Simulation summary

15R-ZnS in R3m, zinc-site iron (Fe_{Zn}), Wyckoff site 3a, x = 0, y = 0, z = 0.27 / r2SCAN with HSE06 band edges / donor level (+/0) above Ev: 1.07 eV / donor ionization energy (+/0): 2.36 eV / acceptor ionization energy (0/-): 2.89 eV / acceptor level (0/-) below Ec: 0.53 eV [experiment: ZnS (phase not stated): defect level above the valence band 1.75 eV (for Fe, single donor (0/+)), defect level above the valence band 2.01 eV (for Fe, donor (0/+), substitutional on cation site)]
wurtz-stannite Cu2CdSiSe4, interstitial hydrogen atom (H_{i}) / HSE06 / transition level (+/-) above Ev: 0.84 eV / transition level (+/-) below Ec: 0.73 eV
HP-clinoenstatite MgSiO3, oxygen-site nitrogen (N_{O}), 8f site at (0.15, 0.44, 0.58) / r2SCAN with HSE06 band edges (remark: further charges may be stable) / acceptor ionization energy (0/-): 2.57 eV / acceptor level (0/-) below Ec: 4.07 eV
Ga3Al2P3S3 in Pmm2, sulfur-site nitrogen (N_{S}), site multiplicity 2, Wyckoff letter h, frac. coords 0.5 0.34 0.73 / r2SCAN with HSE06 band edges (remark: further charges may be stable) / acceptor ionization energy (0/-): 0.79 eV / acceptor level (0/-) below Ec: 1.88 eV